Simulation summary

At the PBE level, the (110) surface plane of SrPd2P2 (strontium palladium phosphide) (space group #139) shows a work function of 3.44 eV.
At the r2SCAN level, LaBi2SbO6 (space group P2/c) shows a net magnetic moment μ of 0.00 Bohr magnetons per atom.
At the r²SCAN+rVV10 level, Cd3(OH)6·2H2O (space group #12) shows a formation energy per atom of -1.15 eV per atom.
At the r2SCAN level, tetragonal PbTiO3 (space group #99) shows a calculated lowest direct bandgap of 3.15 eV.
According to r²SCAN+rVV10, CuThNSe (space group #166) has a net magnetic moment μ of 0.00 Bohr magnetons per atom.
At the VASP (PBE, initial state) level, the +0.5% strained HO-Si-CH2-Si-F dimer structure shows a left-atom Si 2p BE shift of 0.11 eV and a Si 2p chemical shift for the right-hand atom of 0.72 eV.
According to r2SCAN, Na3VOS3 (space group #160) has a formation energy per atom of -1.52 eV per atom.
According to HSE (32% exact exchange) with Kumagai-Oba charge correction, the Sn dopant in Al20Ga28N48 under an applied strain of −1% has a depth of the (+/−) level of 0.210 eV, an effective Hubbard U of the defect of -0.129 eV and an optical ionization energy of 1.74 eV.